CuAl2 [I4/mcm], Pt migration by the vacancy mechanism, starting from Pt on Al's site and a vacancy of Al, whose lowest pair has Pt moved to Cu's site / optB86b-vdW on r2SCAN geometries (remark: not checked against measurements; the host rearranges differently round the pair and the lone vacancy) / impurity–vacancy binding energy (positive if attractive) 0.34 eV
Ti3SiC2 [No. 194], vacancy-mediated magnesium diffusion, on Si's site, paired with a vacancy of Si / optB86b-vdW on r2SCAN geometries (remark: not checked against measurements) / impurity–vacancy binding energy (positive if attractive) -0.04 eV
HfC [Fm-3m], Co migration by the vacancy mechanism, on C's site, paired with a vacancy of C / PBEsol on r2SCAN geometries (remark: not checked against measurements) / impurity–vacancy binding energy (positive if attractive) 0.10 eV
AlTiN2 [No. 141], bismuth–vacancy pair moving on the nitrogen sublattice, an ordered alloy / r²SCAN (remark: not checked against measurements) / impurity–vacancy binding energy (positive if attractive) 1.32 eV
NiSi2 [No. 225], vacancy-mediated zinc diffusion, on Si's site, paired with a vacancy of Si / r²SCAN (remark: not checked against measurements) / impurity–vacancy binding energy (positive if attractive) -0.13 eV
MoSi2 [No. 139], vacancy-mediated cadmium diffusion, on Si's site, paired with a vacancy of Si / RPBE on r2SCAN geometries (remark: not checked against measurements; may not be converged with the cell's size) / impurity–vacancy binding energy (positive if attractive) -0.02 eV
RuSi [No. 221], vacancy-mediated hafnium diffusion, on Ru's site, paired with a vacancy of Ru / RPBE on r2SCAN geometries (remark: not checked against measurements; may not be converged with the cell's size) / impurity–vacancy binding energy (positive if attractive) 0.30 eV
HfN [No. 225], vacancy-mediated vanadium diffusion, on Hf's site, paired with a vacancy of Hf / PBEsol on r2SCAN geometries (remark: not checked against measurements) / impurity–vacancy binding energy (positive if attractive) 0.13 eV
ZrC [No. 225], vacancy-mediated nickel diffusion, on Zr's site, paired with a vacancy of Zr / PBEsol on r2SCAN geometries (remark: not checked against measurements) / impurity–vacancy binding energy (positive if attractive) 2.85 eV
Pd2Si [No. 189], vacancy-mediated titanium diffusion, on Pd's site, paired with a vacancy of Pd / r²SCAN (remark: not checked against measurements) / impurity–vacancy binding energy (positive if attractive) 0.06 eV
Ti2CN [I41/amd], Ga migration by the vacancy mechanism, an ordered alloy, on Ti's site, paired with a vacancy of Ti / RPBE on r2SCAN geometries (remark: not checked against measurements) / impurity–vacancy binding energy (positive if attractive) 0.10 eV
RhSi [Pnma], Pd migration by the vacancy mechanism, on Si's site, paired with a vacancy of Si, axes b < a < c / r²SCAN (remark: not checked against measurements) / impurity–vacancy binding energy (positive if attractive) 0.46 eV
NbSi2 [No. 180], vacancy-mediated tungsten diffusion, on Nb's site, paired with a vacancy of Nb / r²SCAN (remark: not checked against measurements) / impurity–vacancy binding energy (positive if attractive) 0.23 eV
TaN [No. 187], vacancy-mediated cadmium diffusion, on Ta's site, paired with a vacancy of Ta / optB86b-vdW on r2SCAN geometries (remark: not checked against measurements) / impurity–vacancy binding energy (positive if attractive) 0.74 eV
Al2Pt [No. 225], vacancy-mediated vanadium diffusion, on Al's site, paired with a vacancy of Al / r²SCAN (remark: not checked against measurements) / impurity–vacancy binding energy (positive if attractive) 0.04 eV
AlOs [No. 221], vacancy-mediated copper diffusion, on Os's site, paired with a vacancy of Os / r²SCAN (remark: not checked against measurements) / impurity–vacancy binding energy (positive if attractive) 0.26 eV
AlRu [No. 221], vacancy-mediated molybdenum diffusion, starting from Mo on Ru's site and a vacancy of Ru, whose lowest pair has Mo moved to Al's site / RPBE on r2SCAN geometries (remark: not checked against measurements; the host rearranges differently round the pair and the lone vacancy) / impurity–vacancy binding energy (positive if attractive) 0.38 eV
ScAl [Pm-3m], Ni migration by the vacancy mechanism, on Sc's site, paired with a vacancy of Sc / RPBE on r2SCAN geometries (remark: not checked against measurements; the whole cell distorts, so it may depend on the cell's size; may not be converged with the cell's size) / impurity–vacancy binding energy (positive if attractive) 0.10 eV
Ni2Si [No. 62], vacancy-mediated osmium diffusion, on Ni's site, paired with a vacancy of Ni, axes b < a < c / RPBE on r2SCAN geometries (remark: not checked against measurements) / impurity–vacancy binding energy (positive if attractive) 0.15 eV
AlIr [No. 221], vacancy-mediated hafnium diffusion, starting from Hf on Ir's site and a vacancy of Ir, whose lowest pair has Hf moved to Al's site / PBEsol on r2SCAN geometries (remark: not checked against measurements; may not be converged with the cell's size; the host rearranges differently round the pair and the lone vacancy) / impurity–vacancy binding energy (positive if attractive) 0.44 eV
VN [No. 187], vacancy-mediated gold diffusion, on N's site, paired with a vacancy of N / RPBE on r2SCAN geometries (remark: not checked against measurements) / impurity–vacancy binding energy (positive if attractive) 1.16 eV
TiRu [No. 221], vacancy-mediated palladium diffusion, on Ti's site, paired with a vacancy of Ti / r²SCAN (remark: not checked against measurements; may not be converged with the cell's size) / impurity–vacancy binding energy (positive if attractive) -0.27 eV
NbC [Fm-3m], Au migration by the vacancy mechanism, on Nb's site, paired with a vacancy of Nb / PBEsol on r2SCAN geometries (remark: not checked against measurements; the ideal crystal is unstable in this method; the host rearranges differently round the pair and the lone vacancy) / impurity–vacancy binding energy (positive if attractive) 1.35 eV